Compound & Symmetry & Case & Method & Remark & Effective activation energy for Al-vacancy-mediated diffusion in the basal plane at 300 °C (formation + migration) [eV] & Effective activation energy for Hf-vacancy-mediated diffusion in the basal plane at 300 °C (formation + migration) [eV] & Apparent basal-plane diffusion activation energy at 300 °C, Al antisite–vacancy complex mechanism, formation plus migration [eV] & Apparent basal-plane diffusion activation energy at 300 °C, Hf antisite–vacancy complex mechanism, formation plus migration [eV] & Effective activation energy for divacancy-mediated diffusion in the basal plane at 300 °C (formation + migration) [eV] & Basal-plane apparent activation energy for diffusion by the Al interstitial mechanism at 300 °C, formation plus migration [eV] \\
\hline
tetragonal Al$_{3}$Hf & I4/mmm, tetragonal & TiAl3-type (D0_22), 0.2 at.% Hf-rich & PBEsol + dilute-defect thermodynamics & the same calculation in r2SCAN missed its lab check on diffusion in compounds & 3.04 & 5.50 & 8.36 & 3.09 & 5.70 & 2.46 \\